Relaxed structures from a DFT study of interstitial H near the interface of SiO2 on 4H-SiC(11-20)

They can include metastable forms and reference structures, such as a clean host or a free molecule. Learned potentials proposed many of the starting structures, and made any amorphous part.

A periodic cell (C160H9O114Si212, net moment 1 μB), relaxed in HSE06:
495
Lattice="10.6618 10.0772 0 -10.6618 10.0772 0 0.455 0.5969 26.1351" pbc="T T T"
C -2.561 12.2 0.541
C 8.105 12.201 0.545
C -4.249 9.529 0.617
C 6.417 9.53 0.624
Si -7.864 10.24 0.637
Si 2.798 10.245 0.645
C -7.835 12.164 0.598
C 2.824 12.166 0.599
Si 4.571 5.202 0.747
C -6.112 7.086 0.664
C 4.554 7.089 0.682
C -0.609 7.229 0.747
Si -4.319 7.629 0.673
Si 6.345 7.631 0.683
Si -2.547 10.296 0.728
Si 8.118 10.296 0.733
Si 4.572 15.276 0.739
C -0.611 17.306 0.75
Si 1.024 2.642 0.782
C 0.935 4.538 0.795
C -4.327 4.604 0.838
Si -0.738 5.359 0.805
C -9.584 9.521 0.76
C 1.078 9.522 0.762
Si 1.022 12.721 0.778
Si -4.334 12.813 0.787
Si 6.331 12.811 0.786
C 0.933 14.616 0.794
C -4.328 14.683 0.84
Si -0.741 15.437 0.805
Si 1.178 7.678 0.901
Si 1.176 17.754 0.9
Si -1.642 12.81 2.148
Si 0.127 0.174 2.235
Si -1.641 2.733 2.152
C -3.389 7.112 2.228
C 7.275 7.113 2.236
Si -1.613 7.775 2.241
C -6.988 9.621 2.204
C 3.674 9.623 2.21
C -1.648 9.662 2.237
C 9.016 9.662 2.242
Si -5.214 10.229 2.168
Si 5.449 10.23 2.173
Si 0.125 10.252 2.233
Si -6.964 12.749 2.198
Si 3.698 12.75 2.197
Si -1.612 17.853 2.246
C 0.12 2.058 2.272
C -1.633 4.624 2.283
C 3.685 4.556 2.258
Si -3.41 5.228 2.324
Si 1.913 5.165 2.303
Si -6.942 7.717 2.257
Si 3.72 7.719 2.267
C -5.202 12.117 2.267
C 0.118 12.136 2.267
C 5.461 12.118 2.269
C 3.685 14.634 2.254
C -1.635 14.701 2.283
Si 1.912 15.243 2.301
Si -3.411 15.307 2.326
C 1.986 7.035 2.382
C 1.985 17.113 2.381
C -4.304 9.616 3.726
C 6.358 9.617 3.733
C -7.869 12.136 3.747
C 2.794 12.137 3.747
C -2.528 12.165 3.724
C 8.134 12.165 3.73
Si 1.013 2.68 3.804
C -4.312 4.572 3.822
C 1.018 4.561 3.829
Si -0.749 5.213 3.817
Si 4.58 5.2 3.796
C -6.047 7.1 3.778
C -0.743 7.114 3.787
C 4.616 7.1 3.786
Si -4.28 7.732 3.769
Si 1.038 7.72 3.831
Si 6.383 7.733 3.777
C -9.633 9.61 3.771
C 1.029 9.61 3.769
Si -7.861 10.245 3.756
Si 2.802 10.246 3.759
Si -2.534 10.272 3.764
Si 8.128 10.273 3.77
Si -4.31 12.759 3.788
Si 1.013 12.757 3.799
Si 6.352 12.759 3.792
C -4.312 14.65 3.824
C 1.018 14.639 3.827
Si -0.749 15.291 3.817
Si 4.58 15.278 3.791
C -0.743 17.192 3.791
Si 1.038 17.797 3.832
Si 0.134 0.165 5.315
C 0.129 2.055 5.332
Si -1.643 2.689 5.3
C -1.641 4.576 5.337
C 3.689 4.57 5.327
Si -3.416 5.204 5.342
Si 1.916 5.199 5.347
C -3.404 7.1 5.309
C 7.258 7.102 5.317
Si -6.96 7.721 5.311
Si -1.634 7.73 5.318
Si 3.703 7.72 5.316
C -6.972 9.61 5.294
C -1.645 9.621 5.298
C 3.692 9.609 5.298
C 9.016 9.622 5.306
Si -5.197 10.241 5.283
Si 0.135 10.242 5.31
Si 5.466 10.241 5.291
C -5.198 12.133 5.312
C 0.13 12.132 5.327
C 5.465 12.133 5.321
Si -6.976 12.757 5.298
Si -1.643 12.768 5.293
Si 3.687 12.757 5.297
C 3.69 14.647 5.322
C -1.641 14.655 5.336
Si -3.416 15.283 5.343
Si 1.916 15.277 5.345
Si -1.634 17.808 5.324
C 1.927 7.095 5.352
C 1.926 17.173 5.353
C -6.073 7.094 6.841
C 4.591 7.093 6.846
Si -4.299 7.72 6.84
Si 6.364 7.721 6.85
C -4.307 9.608 6.822
C 1.025 9.609 6.848
C 6.355 9.609 6.835
Si -7.862 10.239 6.838
Si -2.532 10.243 6.835
Si 2.802 10.238 6.839
Si 8.13 10.243 6.846
C -7.866 12.133 6.836
C -2.534 12.137 6.831
C 2.799 12.132 6.834
C 8.129 12.136 6.842
Si -4.311 12.758 6.846
Si 1.02 2.679 6.869
C -4.307 4.567 6.868
C 1.026 4.567 6.876
Si -0.748 5.202 6.865
Si 4.582 5.198 6.862
C -0.742 7.098 6.85
Si 1.034 7.72 6.871
C -9.64 9.61 6.852
Si 1.022 12.757 6.862
Si 6.352 12.756 6.859
C -4.306 14.647 6.868
C 1.026 14.645 6.874
Si -0.748 15.281 6.865
Si 4.582 15.276 6.857
C -0.743 17.177 6.857
Si 1.032 17.799 6.873
C 0.13 2.055 8.411
Si -1.644 2.678 8.389
C -1.638 4.566 8.392
C 3.693 4.564 8.397
Si -3.413 5.195 8.395
Si 1.919 5.196 8.408
C -3.406 7.089 8.37
C 1.926 7.092 8.398
C 7.255 7.095 8.385
Si -6.964 7.716 8.375
Si -1.632 7.717 8.381
Si 3.7 7.714 8.378
C -6.975 9.604 8.373
C -1.642 9.607 8.368
C 3.69 9.602 8.377
C 9.017 9.609 8.383
Si -5.199 10.235 8.362
Si 0.133 10.239 8.384
Si 5.465 10.235 8.38
C -5.202 12.129 8.371
C 0.131 12.133 8.399
C 5.464 12.128 8.395
Si -6.978 12.752 8.379
Si -1.644 12.758 8.376
Si 3.686 12.752 8.375
C -1.638 14.646 8.391
C 3.692 14.641 8.389
Si -3.413 15.278 8.397
Si 1.918 15.275 8.406
C 1.922 17.171 8.401
Si -1.634 17.798 8.392
Si 0.132 20.317 8.394
C -4.301 4.557 9.93
C 1.033 4.564 9.944
Si -0.74 5.193 9.92
Si 4.586 5.19 9.935
C -6.068 7.084 9.895
C -0.732 7.087 9.91
C 4.595 7.085 9.901
Si -4.291 7.709 9.901
Si 1.037 7.716 9.928
Si 6.369 7.714 9.92
C -9.646 9.61 9.931
C -4.309 9.597 9.891
C 1.019 9.608 9.921
C 6.35 9.604 9.92
Si -7.868 10.233 9.915
Si -2.536 10.233 9.9
Si 2.795 10.23 9.914
Si 8.128 10.233 9.922
C -7.87 12.124 9.91
C -2.538 12.128 9.905
C 2.791 12.122 9.898
C 8.129 12.128 9.93
Si 6.35 12.747 9.939
Si -4.314 12.751 9.904
Si 1.018 12.755 9.942
C -4.3 14.641 9.927
C 1.029 14.642 9.941
Si -0.746 15.274 9.923
Si 4.585 15.267 9.925
C -0.738 17.169 9.924
Si 1.033 17.796 9.934
Si 1.021 2.676 9.958
C -3.372 7.073 11.419
Si -6.957 7.7 11.424
Si -1.607 7.715 11.442
Si 3.705 7.699 11.425
C -6.982 9.591 11.447
C -1.646 9.601 11.427
Si -5.214 10.228 11.419
C -5.211 12.12 11.415
Si -6.982 12.741 11.449
Si 3.669 12.74 11.43
Si -1.653 12.751 11.442
C 0.137 2.066 11.529
Si -1.641 2.671 11.469
C 3.696 4.549 11.474
C -1.623 4.557 11.45
Si -3.4 5.183 11.454
Si 1.931 5.194 11.478
C 1.932 7.09 11.457
C 7.281 7.088 11.451
C 3.679 9.589 11.453
C 9.012 9.607 11.456
Si 0.123 10.244 11.457
Si 5.445 10.232 11.456
C 0.116 12.143 11.495
C 5.447 12.124 11.48
C -1.632 14.639 11.451
C 3.693 14.622 11.456
Si -3.412 15.267 11.465
Si 1.925 15.273 11.477
C 1.929 17.167 11.462
Si -1.61 17.797 11.464
Si 0.129 20.323 11.477
C -6.008 7.012 12.885
C 4.645 7.024 12.896
Si -4.269 7.703 12.922
C -4.337 9.573 12.926
C 2.731 12.097 12.906
C 1.078 4.605 13.046
Si 4.588 5.146 13.024
Si -0.712 5.211 12.961
C -0.706 7.095 12.987
Si 1.07 7.733 13.002
Si 6.379 7.708 12.967
C 0.996 9.607 12.993
C 6.306 9.605 12.992
Si -7.88 10.235 12.992
Si -2.573 10.199 12.95
Si 2.761 10.218 12.984
Si 8.086 10.205 12.988
C -7.859 12.117 12.975
C -2.569 12.097 12.957
C 8.09 12.104 12.997
Si -4.328 12.72 12.951
Si 6.334 12.746 13.034
Si 1.012 12.786 13.048
C -4.301 14.612 13
C 6.379 14.628 13.009
C 1.07 14.684 13.048
Si 4.597 15.216 12.995
Si -0.73 15.288 12.972
C -0.712 17.171 13.009
Si 1.075 17.809 13.015
C 1.009 19.688 13.008
Si 1.063 2.704 13.092
Si -1.674 2.715 14.44
Si -6.795 7.663 14.382
Si 3.845 7.669 14.386
C -1.677 9.539 14.439
C -5.189 12.027 14.427
Si 3.566 12.659 14.426
Si -1.697 12.78 14.418
C -1.628 4.595 14.468
Si -3.378 5.283 14.483
C -3.399 7.14 14.479
C 7.234 7.095 14.537
C 2.06 7.203 14.53
Si -1.644 7.685 14.504
C -6.934 9.501 14.458
C 3.706 9.51 14.488
C 8.982 9.524 14.469
Si -5.196 10.18 14.483
Si 0.028 10.204 14.488
C -1.657 14.659 14.481
Si -3.444 15.292 14.524
C 2.083 17.271 14.533
Si -1.659 17.739 14.534
Si 0.035 20.276 14.505
C 0.07 2.023 14.6
C 3.696 4.545 14.635
Si 1.964 5.323 14.582
Si 5.437 10.21 14.57
C 0.05 12.1 14.569
C 5.354 12.107 14.559
Si -6.967 12.67 14.557
C 3.721 14.561 14.578
Si 1.987 15.391 14.593
H -2.177 9.918 15.337
H -4.628 12.342 15.306
H 8.493 9.913 15.37
H 2.874 12.146 15.624
O 4.754 7.241 15.721
O -5.896 7.257 15.72
O -4.231 4.994 15.845
O 0.946 5.055 15.82
O -0.972 6.914 15.835
O -7.585 9.487 15.77
O -4.453 9.459 15.768
O 0.555 9.467 15.844
O 3.054 9.459 15.798
O 6.188 9.458 15.828
O -4.342 14.819 15.828
O 0.948 15.123 15.815
Si -0.659 5.307 15.902
Si -4.363 7.822 15.941
O 5.468 12.757 15.855
Si -0.659 15.366 15.904
O -0.974 16.972 15.857
Si 1.806 18.493 15.948
O 0.57 19.531 15.854
O 0.346 2.414 15.991
Si 6.279 7.821 15.976
Si 1.768 8.403 15.959
O -2.212 12.385 15.95
O 8.466 12.404 15.964
O 0.33 12.501 15.952
Si 4.987 14.346 15.973
Si -5.918 14.603 16.197
O -6.088 13.013 16.654
Si -0.967 2.802 16.937
Si -0.972 12.864 16.914
O -1.064 4.42 17.207
O -1.07 14.477 17.206
O -3.721 7.526 17.407
O 6.898 7.492 17.444
O 1.618 7.629 17.363
H -6.602 12.802 17.443
O 4.355 14.679 17.407
O 1.69 17.731 17.358
O 4.322 5.239 17.602
O -0.964 2.085 18.349
O -0.933 12.136 18.32
Si -3.505 8.157 18.894
Si 7.104 8.16 18.92
Si 1.683 17.996 18.946
Si 1.683 7.851 18.959
O -2.084 8.943 18.967
O 8.536 8.921 18.983
Si 4.528 14.426 18.981
Si 4.498 4.585 19.073
O -4.823 9.064 19.14
O 5.8 9.092 19.131
O 3.25 8.124 19.217
O -6.855 13.196 19.199
O -7.455 8.332 19.259
O 0.583 8.979 19.343
O 3.973 12.979 19.345
O 0.531 19.075 19.298
O -4.607 14.489 19.406
O 6.083 14.477 19.382
O 3.718 10.508 19.636
O -6.711 10.707 19.603
O 3.71 15.523 19.813
O 1.388 16.678 19.841
Si -1.367 2.161 19.907
O 1.372 6.556 19.896
Si 4.365 9.077 19.864
Si -6.251 9.196 19.868
Si -1.335 12.256 19.875
Si -0.866 9.28 20.002
O -2.879 12.659 20.039
Si -0.899 19.339 20.001
O 3.77 5.506 20.14
O -3.429 7.11 20.112
O 7.751 12.614 20.11
O 7.126 7.145 20.165
Si -7.335 12.027 20.216
O 1.722 2.044 20.269
Si 3.294 11.882 20.278
O 1.705 12.121 20.27
O -1.025 10.808 20.472
O 9.612 10.784 20.483
Si 6.853 13.83 20.648
Si -3.762 13.858 20.634
O -0.5 3.235 20.739
O -0.488 13.351 20.701
Si 2.456 15.878 20.762
Si 2.397 5.821 20.921
Si 0.979 3.026 21.326
O -2.951 4.915 21.345
Si 0.99 13.14 21.297
O -2.914 15.037 21.312
O 1.696 4.471 21.437
O -0.956 8.482 21.393
O 4.549 8.678 21.417
O -6.107 8.787 21.425
O 1.751 14.561 21.358
O -0.962 18.525 21.387
Si -3.488 6.413 21.566
Si -3.527 16.496 21.606
O 3.714 11.898 21.833
O -6.911 12.103 21.765
O 5.809 13.342 21.756
O -4.731 13.352 21.793
O 3.024 16.774 21.988
O -5.013 6.478 22.108
O 5.618 6.408 22.19
O 2.925 6.723 22.163
Si 4.375 7.425 22.424
Si -6.263 7.472 22.362
O -2.555 7.051 22.716
Si 5.004 12.319 22.687
Si -5.622 12.374 22.683
O -2.586 17.142 22.744
O 1.013 2.336 22.797
Si -1.686 8.403 22.824
O 1.009 12.47 22.776
Si -1.682 18.474 22.826
O -4.793 11.044 23.014
O 5.904 11.04 23.017
O -2.697 9.613 23.15
O 7.995 9.624 23.15
O -6.266 7.936 23.905
O 4.441 7.954 23.941
Si -3.495 10.769 23.944
O -0.54 8.315 23.969
Si 7.193 10.771 23.952
O -2.6 12.123 23.961
O 8.084 12.125 23.965
O -0.535 18.383 23.971
O -0.615 3.786 24.081
O -6.097 13.048 24.054
O 4.54 13.018 24.053
O -0.631 13.864 24.081
Si 0.863 3.149 24.185
Si 0.857 13.249 24.18
O 2.23 4.031 24.366
O 2.225 14.128 24.368
O -3.063 4.572 24.465
O -3.072 14.652 24.467
Si -2.01 3.32 24.782
Si -2.024 13.394 24.779
Si 3.643 3.689 25.149
Si 3.638 13.763 25.145
Si -6.703 8.364 25.388
Si 3.97 8.373 25.411
Si -0.359 8.991 25.419
O -4.189 10.483 25.404
O 6.487 10.486 25.409
Si -0.36 19.065 25.42
Si -2.892 5.798 25.535
O -3.213 7.416 25.484
O 7.449 7.42 25.494
O -6.794 9.999 25.5
O 3.878 10.007 25.513
O -1.512 10.123 25.545
O 9.15 10.12 25.549
Si -2.894 15.878 25.538
O 0.77 2.458 25.649
O 4.309 5.117 25.566
O 0.968 9.962 25.554
O 0.771 12.543 25.638
O 4.318 15.185 25.557
O 0.966 20.037 25.553
O -1.284 5.651 25.709
O 2.483 7.759 25.72
O -1.287 15.731 25.709
O 2.475 17.83 25.716
H -4.648 12.978 25.754
H 6.017 12.975 25.754
H 1.915 5.536 26.061
H 1.912 15.614 26.06

A periodic cell (C160H9O114Si212, charge -1), relaxed in HSE06:
495
Lattice="10.6618 10.0772 0 -10.6618 10.0772 0 0.455 0.5969 26.1351" pbc="T T T"
C -2.562 12.199 0.541
C 8.102 12.198 0.545
C -4.249 9.527 0.62
C 6.415 9.528 0.624
Si -7.864 10.237 0.635
Si 2.798 10.241 0.643
C -7.835 12.161 0.593
C 2.824 12.163 0.599
Si 4.57 5.199 0.744
C -6.113 7.084 0.665
C 4.551 7.087 0.677
C -0.61 7.228 0.749
Si -4.32 7.627 0.675
Si 6.343 7.629 0.681
Si -2.547 10.294 0.73
Si 8.117 10.293 0.733
Si 4.571 15.274 0.741
Si 1.024 2.641 0.78
C 0.934 4.537 0.795
C -4.327 4.602 0.839
Si -0.74 5.358 0.806
C -9.585 9.519 0.759
C 1.077 9.52 0.762
Si 1.022 12.719 0.779
Si -4.334 12.811 0.784
Si 6.33 12.809 0.788
C 0.932 14.614 0.794
C -4.329 14.681 0.838
Si -0.742 15.436 0.805
C -0.611 17.304 0.75
Si 1.176 7.676 0.903
Si 1.175 17.752 0.9
Si -1.643 12.809 2.148
Si 0.126 0.173 2.234
Si -1.641 2.731 2.152
C -3.389 7.111 2.229
C 7.274 7.112 2.233
Si -1.613 7.775 2.243
C -6.989 9.62 2.203
C 3.674 9.621 2.208
C -1.648 9.661 2.238
C 9.015 9.661 2.242
Si -5.214 10.228 2.169
Si 5.448 10.229 2.173
Si 0.125 10.251 2.234
Si -6.965 12.747 2.195
Si 3.697 12.749 2.198
Si -1.613 17.852 2.245
C 0.12 2.057 2.27
C -1.634 4.622 2.283
C 3.684 4.554 2.256
Si -3.411 5.228 2.325
Si 1.912 5.164 2.303
Si -6.943 7.716 2.257
Si 3.72 7.717 2.264
C -5.202 12.116 2.265
C 0.118 12.135 2.267
C 5.46 12.116 2.27
C 3.684 14.632 2.254
C -1.635 14.7 2.282
Si 1.911 15.242 2.301
Si -3.412 15.305 2.325
C 1.985 7.034 2.383
C 1.985 17.112 2.38
C -4.305 9.616 3.727
C 6.358 9.617 3.732
C -7.869 12.136 3.745
C 2.794 12.137 3.746
C -2.529 12.165 3.724
C 8.134 12.165 3.729
Si 1.013 2.679 3.803
C -4.312 4.572 3.823
C 1.018 4.561 3.828
Si -0.749 5.213 3.818
Si 4.579 5.199 3.795
C -6.047 7.1 3.778
C -0.743 7.114 3.787
C 4.615 7.099 3.784
Si -4.28 7.732 3.771
Si 1.038 7.719 3.833
Si 6.382 7.733 3.776
C -9.633 9.609 3.77
C 1.029 9.609 3.769
Si -7.861 10.245 3.756
Si 2.801 10.245 3.759
Si -2.535 10.272 3.766
Si 8.128 10.272 3.77
Si -4.311 12.759 3.787
Si 1.013 12.757 3.8
Si 6.352 12.759 3.793
C -4.312 14.649 3.822
C 1.018 14.638 3.826
Si -0.749 15.291 3.817
Si 4.579 15.277 3.792
C -0.743 17.192 3.789
Si 1.038 17.797 3.832
Si 0.135 0.166 5.316
C 0.129 2.056 5.331
Si -1.643 2.69 5.3
C -1.641 4.577 5.337
C 3.69 4.57 5.326
Si -3.416 5.205 5.344
Si 1.917 5.199 5.349
C -3.404 7.101 5.31
C 7.258 7.102 5.314
Si -6.959 7.722 5.313
Si -1.634 7.731 5.32
Si 3.703 7.72 5.317
C -6.972 9.611 5.294
C -1.646 9.621 5.299
C 3.691 9.61 5.296
C 9.016 9.623 5.305
Si -5.197 10.242 5.286
Si 0.135 10.242 5.312
Si 5.466 10.241 5.292
C -5.198 12.134 5.309
C 0.13 12.133 5.326
C 5.465 12.134 5.32
Si -6.976 12.757 5.298
Si -1.643 12.768 5.295
Si 3.687 12.758 5.298
C 3.69 14.648 5.322
C -1.641 14.655 5.335
Si -3.417 15.283 5.343
Si 1.916 15.278 5.346
Si -1.634 17.809 5.323
C 1.927 7.095 5.352
C 1.926 17.174 5.351
C -6.072 7.095 6.841
C 4.591 7.094 6.845
Si -4.298 7.722 6.843
Si 6.364 7.722 6.849
C -4.307 9.609 6.823
C 1.025 9.61 6.848
C 6.355 9.611 6.832
Si -7.861 10.24 6.842
Si -2.532 10.244 6.839
Si 2.802 10.239 6.841
Si 8.13 10.244 6.846
C -7.866 12.134 6.835
C -2.533 12.138 6.83
C 2.798 12.133 6.833
C 8.128 12.138 6.84
Si -4.311 12.758 6.846
Si 1.02 2.68 6.87
C -4.306 4.569 6.868
C 1.026 4.569 6.876
Si -0.747 5.203 6.867
Si 4.583 5.199 6.864
C -0.742 7.099 6.851
Si 1.034 7.721 6.874
C -9.639 9.611 6.851
Si 1.021 12.758 6.864
Si 6.352 12.758 6.86
C -4.305 14.648 6.865
C 1.026 14.647 6.872
Si -0.748 15.282 6.866
Si 4.582 15.278 6.859
C -0.742 17.179 6.854
Si 1.033 17.8 6.874
C 0.13 2.058 8.409
Si -1.644 2.681 8.389
C -1.637 4.568 8.392
C 3.694 4.565 8.397
Si -3.412 5.199 8.398
Si 1.921 5.197 8.412
C -3.405 7.092 8.372
C 1.926 7.094 8.398
C 7.256 7.098 8.379
Si -6.962 7.719 8.378
Si -1.632 7.72 8.385
Si 3.701 7.714 8.381
C -6.974 9.607 8.375
C -1.642 9.609 8.37
C 3.689 9.604 8.375
C 9.018 9.611 8.38
Si -5.197 10.239 8.37
Si 0.132 10.24 8.388
Si 5.464 10.236 8.379
C -5.2 12.132 8.366
C 0.131 12.134 8.398
C 5.462 12.13 8.393
Si -6.977 12.753 8.38
Si -1.645 12.759 8.379
Si 3.685 12.754 8.376
C -1.637 14.648 8.388
C 3.693 14.643 8.389
Si -3.413 15.279 8.397
Si 1.918 15.277 8.407
C 1.924 17.173 8.399
Si -1.633 17.799 8.391
Si 0.133 20.319 8.395
C -4.3 4.561 9.929
C 1.035 4.566 9.946
Si -0.738 5.196 9.923
Si 4.589 5.19 9.941
C -6.066 7.088 9.895
C -0.731 7.09 9.911
C 4.597 7.087 9.9
Si -4.29 7.717 9.907
Si 1.038 7.717 9.932
Si 6.37 7.715 9.918
C -9.644 9.612 9.93
C -4.31 9.603 9.898
C 1.019 9.61 9.922
C 6.35 9.606 9.915
Si -7.864 10.236 9.924
Si -2.537 10.236 9.906
Si 2.795 10.231 9.916
Si 8.127 10.236 9.92
C -7.871 12.127 9.906
C -2.537 12.131 9.903
C 2.79 12.123 9.897
C 8.125 12.131 9.925
Si -4.315 12.754 9.908
Si 1.015 12.756 9.946
Si 6.348 12.751 9.938
C -4.298 14.645 9.922
C 1.03 14.644 9.939
Si -0.746 15.275 9.924
Si 4.587 15.272 9.926
C -0.735 17.171 9.919
Si 1.036 17.799 9.934
Si 1.022 2.678 9.959
C -3.371 7.077 11.421
C 7.283 7.09 11.442
Si -6.952 7.709 11.428
Si -1.606 7.72 11.447
Si 3.708 7.696 11.43
C -1.645 9.604 11.431
Si -5.207 10.247 11.441
C -5.202 12.134 11.41
Si -6.976 12.74 11.447
Si 3.668 12.744 11.43
C -1.631 14.641 11.448
C 0.126 2.069 11.52
Si -1.646 2.675 11.465
C -1.621 4.562 11.45
C 3.701 4.551 11.477
Si -3.398 5.189 11.456
Si 1.938 5.194 11.485
C 1.934 7.091 11.457
C -6.977 9.597 11.454
C 3.68 9.589 11.452
C 9.013 9.61 11.451
Si 0.122 10.245 11.462
Si 5.444 10.236 11.453
C 0.112 12.145 11.495
C 5.445 12.128 11.477
Si -1.663 12.751 11.451
C 3.695 14.625 11.454
Si -3.414 15.263 11.466
Si 1.928 15.277 11.476
C 1.934 17.171 11.457
Si -1.61 17.798 11.46
Si 0.13 20.326 11.477
C -6.005 7.017 12.885
C 4.648 7.02 12.899
Si -4.267 7.717 12.929
C -4.332 9.579 12.942
C -7.888 12.123 12.949
C 2.728 12.099 12.903
Si 4.6 5.134 13.042
Si -0.704 5.215 12.963
C -0.704 7.097 12.988
Si 1.075 7.729 13.008
Si 6.382 7.714 12.957
C 0.998 9.606 12.995
C 6.306 9.611 12.984
Si -7.873 10.244 13.004
Si -2.578 10.204 12.96
Si 2.762 10.22 12.984
Si 8.086 10.209 12.984
C -2.576 12.098 12.963
C 8.087 12.108 12.99
Si -4.355 12.705 13.019
Si 6.333 12.75 13.032
Si 1.007 12.787 13.05
C -4.291 14.616 12.997
C 6.38 14.63 13.007
C 1.075 14.685 13.042
Si 4.6 15.223 12.995
Si -0.724 15.289 12.967
C -0.706 17.175 12.999
Si 1.08 17.814 13.011
C 1.011 19.691 13.003
Si 1.054 2.71 13.079
C 1.085 4.61 13.052
Si -1.677 2.717 14.434
Si -6.791 7.674 14.385
Si 3.852 7.672 14.388
C -1.674 9.54 14.444
C -5.248 12.024 14.407
Si 3.566 12.66 14.422
Si -1.712 12.781 14.427
C -1.624 4.596 14.466
Si -3.374 5.286 14.482
C -3.396 7.139 14.48
C 7.252 7.122 14.509
C 2.07 7.196 14.533
Si -1.643 7.687 14.507
C -6.93 9.505 14.476
C 3.708 9.514 14.484
C 8.99 9.535 14.461
Si -5.196 10.247 14.508
Si 0.028 10.207 14.492
Si -6.955 12.642 14.498
C -1.646 14.664 14.473
Si -3.422 15.32 14.5
C 2.084 17.27 14.526
Si -1.649 17.752 14.521
Si 0.04 20.281 14.499
C 0.064 2.026 14.591
Si 1.995 5.306 14.604
Si 5.44 10.21 14.567
C 0.047 12.104 14.572
C 5.353 12.107 14.556
C 3.722 14.561 14.574
Si 1.989 15.394 14.586
C 3.723 4.502 14.653
H -2.179 9.919 15.339
H 8.498 9.917 15.363
H -7.767 12.117 15.612
H 2.873 12.146 15.619
O -5.892 7.241 15.715
O 4.762 7.269 15.718
O -4.225 4.982 15.841
O 0.951 5.052 15.823
O -0.967 6.913 15.834
O -7.578 9.452 15.793
O -4.454 9.453 15.776
O 0.56 9.466 15.844
O 3.054 9.465 15.794
O 6.203 9.463 15.82
O -4.286 14.966 15.834
O 0.954 15.126 15.809
O -0.966 16.981 15.844
O 0.575 19.532 15.846
Si -0.651 5.307 15.899
Si -4.365 7.827 15.939
O 5.46 12.754 15.855
Si -0.655 15.373 15.895
Si 1.802 18.482 15.949
O 0.332 2.421 15.982
Si 6.292 7.82 15.961
Si 1.773 8.4 15.955
O -2.202 12.394 15.965
O 8.455 12.408 15.956
O 0.34 12.505 15.953
Si 4.988 14.347 15.969
Si -5.811 14.516 16.205
H -5.14 12.445 16.29
Si -0.977 2.805 16.929
Si -0.961 12.875 16.916
O -5.65 13.037 16.875
O -1.07 4.422 17.204
O -1.055 14.49 17.204
O -3.723 7.505 17.405
O 6.917 7.495 17.428
O 1.616 7.626 17.357
O 4.358 14.677 17.405
O 1.667 17.718 17.358
O 4.256 5.175 17.54
O -0.978 2.083 18.34
O -0.918 12.15 18.325
Si -3.51 8.139 18.889
Si 7.113 8.141 18.911
Si 1.677 17.982 18.945
Si 4.468 4.514 19.003
Si 1.678 7.84 18.953
O -2.09 8.926 18.967
O 8.54 8.911 18.983
Si 4.524 14.43 18.98
O -4.827 9.039 19.141
O 5.806 9.066 19.133
O 3.236 8.149 19.212
O -7.457 8.297 19.259
O 0.573 8.963 19.342
O -6.92 13.193 19.298
O 0.534 19.068 19.307
O 3.949 12.993 19.353
O -4.627 14.464 19.366
O 6.078 14.472 19.387
O 3.766 10.521 19.643
O -6.719 10.675 19.61
O 3.711 15.533 19.81
O 1.377 16.666 19.848
Si -1.367 2.159 19.9
O 1.376 6.541 19.883
Si 4.371 9.07 19.862
Si -6.257 9.173 19.864
Si -1.344 12.249 19.873
Si -0.873 9.269 19.997
O -2.89 12.639 20.038
Si -0.899 19.336 20.001
O 3.792 5.525 20.058
O -3.432 7.096 20.114
O 7.75 12.611 20.11
O 7.144 7.124 20.155
Si -7.361 11.983 20.23
O 1.688 1.957 20.296
Si 3.296 11.88 20.283
O 1.702 12.091 20.278
O -1.032 10.798 20.463
O 9.601 10.781 20.478
Si -3.806 13.833 20.598
Si 6.852 13.825 20.649
O -0.498 3.232 20.732
O -0.493 13.335 20.711
Si 2.452 15.868 20.76
Si 2.432 5.786 20.867
Si 0.983 3 21.312
Si 0.987 13.121 21.295
O 1.757 14.539 21.345
O -2.951 14.997 21.305
O 1.736 4.429 21.387
O -2.95 4.906 21.351
O -0.962 8.478 21.395
O 4.544 8.667 21.416
O -6.107 8.759 21.423
O -0.961 18.528 21.392
Si -3.49 6.404 21.568
Si -3.528 16.469 21.593
O -4.785 13.316 21.748
O 3.708 11.904 21.841
O -6.952 12.013 21.797
O 5.811 13.336 21.759
O 3.019 16.751 21.997
O -5.014 6.458 22.118
O 2.939 6.679 22.132
O 5.625 6.403 22.191
Si 4.37 7.404 22.411
Si -6.266 7.452 22.363
O -2.559 7.046 22.721
Si -5.651 12.345 22.669
Si 5.003 12.316 22.69
O -2.575 17.114 22.728
O 0.997 2.341 22.801
Si -1.688 8.398 22.824
O 1.009 12.461 22.78
Si -1.689 18.456 22.824
O -4.794 11.036 23.021
O 5.901 11.035 23.019
O -2.697 9.607 23.158
O 7.982 9.602 23.158
O -6.269 7.923 23.906
O 4.419 7.939 23.931
Si -3.496 10.767 23.945
O -0.542 8.31 23.972
Si 7.191 10.761 23.952
O -2.597 12.118 23.962
O 8.084 12.115 23.966
O -6.101 13.044 24.043
O -0.543 18.373 23.974
O -0.622 3.79 24.089
O 4.544 13.014 24.058
O -0.629 13.863 24.084
Si 0.858 3.153 24.184
Si 0.857 13.244 24.179
O 2.225 4.033 24.366
O 2.226 14.124 24.368
O -3.068 4.566 24.469
O -3.071 14.648 24.466
Si -2.014 3.314 24.782
Si -2.023 13.39 24.778
Si 3.643 3.685 25.139
Si 3.639 13.76 25.146
Si -6.704 8.358 25.387
Si 3.964 8.366 25.403
Si -0.36 8.988 25.419
O -4.188 10.484 25.408
O 6.483 10.485 25.41
Si -0.363 19.06 25.418
Si -2.894 5.796 25.536
O -3.217 7.414 25.485
O 7.447 7.417 25.49
O -6.795 9.993 25.499
O 3.873 10.001 25.509
O -1.511 10.12 25.548
O 9.148 10.116 25.55
Si -2.895 15.876 25.535
O 0.767 2.459 25.648
O 4.31 5.112 25.563
O 0.967 9.96 25.554
O 0.772 12.54 25.639
O 4.317 15.183 25.559
O 0.963 20.033 25.552
O -1.287 5.654 25.71
O 2.478 7.755 25.722
O -1.288 15.731 25.708
O 2.473 17.827 25.717
H -4.648 12.978 25.75
H 6.015 12.973 25.756
H 1.914 5.534 26.06
H 1.912 15.612 26.06
